First-principles data

Task: estimate the DFT-LDA result for Gd-doped wurtzite GaN with Gd on 16.7% of cation sites ((0001) film, +2% epitaxial strain, one Ga40Gd8N48 SQS supercell, single-domain state) (remark: the same calculation in r2SCAN+rVV10 missed its lab check).
Answer: effective piezoelectric coefficient d33,f of a clamped film along the film normal 6.42 pm/V

Q: What does r²SCAN+rVV10 give for polar orthorhombic (Pca21) ZrO2 with Mg on 3.12% of the cation sites and compensating vacancies on 1.56% of the O sites ((001) film at +3% biaxial strain, one quasi-random Zr31MgO63 cell, single domain, axis 1 the long one and 3 along the polarization as counted from fluorite) (remark: not checked against measurements)?
A: The effective piezoelectric coefficient d33,f of a clamped film along the film normal is -7.49 pm/V.

Task: estimate the DFT (PBEsol) result for Pca2₁ HfO2 with 12.5% Ti on the cation sites (film orientation (001), biaxial strain +2%, alloy model: one Hf28Ti4O64 SQS, domain state: single, tensor axes: 1 = long axis, 3 = P direction from the fluorite reference) (remark: not checked against measurements).
Answer: effective piezoelectric coefficient d33,f of a clamped film along the film normal -8.41 pm/V

Q: What does r²SCAN+rVV10 give for Ga-doped polar orthorhombic Hf0.5Zr0.5O2 (Pca2₁) with Ga on 6.25% of cation sites and charge-compensating vacancies on 1.56% of O sites (film orientation (111), biaxial strain -1%, alloy model: one Hf15Zr15Ga2O63 SQS, domain state: single, tensor axes: 1 = long axis, 3 = P direction from the fluorite reference) (remark: not checked against measurements)?
A: The effective piezoelectric coefficient d33,f of a clamped film along the film normal is -6.67 pm/V.

Q: What does DFT (r2SCAN) give for wurtzite AlN with 8.33% Mg and 8.33% Si on the cation sublattice ((0001) film, -2% epitaxial strain, one Al40Mg4Si4N48 SQS supercell, single-domain state) (remark: the same calculation in r2SCAN+rVV10 missed its lab check)?
A: The effective piezoelectric coefficient d33,f of a clamped film along the film normal is 2.62 pm/V.

Task: estimate the DFT-LDA result for Y-doped polar orthorhombic ZrO2 (Pca2₁) with Y on 6.25% of cation sites and charge-compensating vacancies on 1.56% of O sites (film orientation (111), biaxial strain -2%, alloy model: one Zr30Y2O63 SQS, domain state: single, tensor axes: 1 = long axis, 3 = P direction from the fluorite reference) (remark: not checked against measurements).
Answer: effective piezoelectric coefficient d33,f of a clamped film along the film normal -3.46 pm/V

Task: estimate the DFT-LDA result for Pca2₁ ZrO2 with La on 6.25% and Ta on 6.25% of the cation sites (film orientation (001), biaxial strain -2%, alloy model: one Zr28La2Ta2O64 SQS, domain state: single, tensor axes: 1 = long axis, 3 = P direction from the fluorite reference) (remark: not checked against measurements).
Answer: effective piezoelectric coefficient d33,f of a clamped film along the film normal -4.12 pm/V

Task: estimate the DFT-LDA result for Mg-doped polar orthorhombic HfO2 (Pca2₁) with Mg on 3.12% of cation sites and charge-compensating vacancies on 1.56% of O sites (film orientation (001), biaxial strain -2%, alloy model: one Hf31MgO63 SQS, domain state: single, tensor axes: 1 = long axis, 3 = P direction from the fluorite reference) (remark: not checked against measurements).
Answer: effective piezoelectric coefficient d33,f of a clamped film along the film normal -1.73 pm/V

Q: What does r²SCAN+rVV10 give for Cr-doped polar orthorhombic HfO2 (Pca2₁) with Cr on 18.8% of cation sites and charge-compensating vacancies on 4.69% of O sites (zero stress, single Hf26Cr6O61 SQS, single domain, axis 1 ∥ long axis, axis 3 ∥ P (fluorite reference)) (remark: not checked against measurements)?
A: The substrate-clamped piezoelectric response d33,f along c is -5.11 pm/V.

Q: What does DFT (PBEsol) give for wurtzite AlN with 16.7% Zn and 16.7% Zr on the cation sublattice ((0001) film, -1% epitaxial strain, one Al32Zn8Zr8N48 SQS supercell, single-domain state) (remark: the same calculation in r2SCAN+rVV10 missed its lab check)?
A: The effective piezoelectric coefficient d33,f of a clamped film along the film normal is 7.26 pm/V.

Q: What does DFT-LDA give for wurtzite AlN with 16.7% Ca and 16.7% Si on the cation sublattice ((0001) film, +2% epitaxial strain, one Al32Ca8Si8N48 SQS supercell, single-domain state) (remark: the same calculation in r2SCAN+rVV10 missed its lab check)?
A: The effective piezoelectric coefficient d33,f of a clamped film along the film normal is 6.78 pm/V.

Task: estimate the r²SCAN+rVV10 result for wurtzite AlN with 16.7% Zn and 16.7% Si on the cation sublattice ((0001) film, -3% epitaxial strain, one Al32Zn8Si8N48 SQS supercell, single-domain state) (remark: this method missed its lab check).
Answer: effective piezoelectric coefficient d33,f of a clamped film along the film normal 1.60 pm/V

Task: estimate the r²SCAN+rVV10 result for polar orthorhombic (Pca21) Hf0.5Zr0.5O2 with Ca on 3.12% of the cation sites and compensating vacancies on 1.56% of the O sites ((111) film at -1% biaxial strain, one quasi-random Zr16Hf15CaO63 cell, single domain, axis 1 the long one and 3 along the polarization as counted from fluorite) (remark: not checked against measurements).
Answer: effective piezoelectric coefficient d33,f of a clamped film along the film normal -2.87 pm/V

Q: What does DFT-LDA give for Sr-doped polar orthorhombic HfO2 (Pca2₁) with Sr on 6.25% of cation sites and charge-compensating vacancies on 3.12% of O sites (film orientation (001), biaxial strain +2%, alloy model: one Hf30Sr2O62 SQS, domain state: single, tensor axes: 1 = long axis, 3 = P direction from the fluorite reference) (remark: not checked against measurements)?
A: The effective piezoelectric coefficient d33,f of a clamped film along the film normal is -5.85 pm/V.

Q: What does DFT-LDA give for wurtzite AlN with 16.7% Mg and 8.33% Ta on the cation sublattice ((0001) film, +2% epitaxial strain, one Al36Mg8Ta4N48 SQS supercell, single-domain state) (remark: the same calculation in r2SCAN+rVV10 missed its lab check)?
A: The effective piezoelectric coefficient d33,f of a clamped film along the film normal is 12.79 pm/V.

Task: estimate the DFT (r2SCAN) result for wurtzite AlN with 8.33% Ca and 8.33% Ti on the cation sublattice ((0001) film, -1% epitaxial strain, one Al40Ca4Ti4N48 SQS supercell, single-domain state) (remark: the same calculation in r2SCAN+rVV10 missed its lab check).
Answer: effective piezoelectric coefficient d33,f of a clamped film along the film normal 4.37 pm/V